Computed values

Crystal, Symmetry, System, Functional, Remark, Result
BaHfS3, "R-3c, rhombohedral", "V_S^× center, supercell size: 30 atoms", r²SCAN+rVV10, -, calculated widest gap near the Fermi level 1.433 eV; calculated gap between filled and empty levels 0.000 eV
A15 Nb3Ir, -, "Cd_Nb center, 1 in every 24 substituted", HSE06, doubtful, substitution energy 1.77 eV
Y2ScInN4, Pmm2, "Ti substituting for In, 1 in 4", r²SCAN+D3(BJ)-ATM, -, calculated widest gap near the Fermi level 0.929 eV; calculated gap between filled and empty levels 0.000 eV
ZrNi5Pt3, "Imm2, orthorhombic", -, SevenNet-0 (machine-learned potential), -, transverse speed of sound in a polycrystal 2.072 km/s; elastic Debye temperature 291.2 K
CoFe (110) surface, "Pm-3m, cubic", film thickness 5.9 Å, HSE12s, -, net moment 2.50 μB per atom
CoPd2CuO, "P4/mmm, tetragonal", -, RPA@PBEsol, doubtful: it includes the strain energy of another functional's geometry, energy of mixing from Pd3CuO and Co3CuO in the Pm-3m structure -31.25 meV/atom
Sr2Au4InSi3, P-4m2, -, PET-OMat-S (machine-learned potential), -, elastic constant C44 27.47 GPa; Poisson's ratio (Hill average) 0.352
NbRh (010) surface, "P2_1/m, monoclinic", film thickness 11.4 Å, PBEsol, -, surface energy 2.52 J/m²
SrYAgSe3, "Cmcm, orthorhombic", "Br_Se center (5-fold site), 1 in every 18 substituted", r²SCAN, -, lattice constant a 4.190 Å; lattice constant b 13.85 Å; lattice constant c 10.73 Å; mean distance from the doped site to its nearest neighbour 2.800 Å; change in volume per atom 0.526 %
SrIn2SnO6, -, "slab model of the (11-20) surface, ≈11-Å-thick layer with the outermost O substituted by Se, indices in the ordered crystal's lattice basis", HSEsol, -, calculated band gap 2.54 eV
Au6Ag5Ge, "Immm, orthorhombic", "V_Ag^× center (site 2 of 3), 36-atom supercell, referenced to the pure elements", N12, doubtful: it includes the strain energy of another functional's geometry, defect formation energy 0.87 eV
Mg2Cd2Se3Te, "R3m, rhombohedral", -, BEEF-vdW, -, calculated smallest direct gap 0.663 eV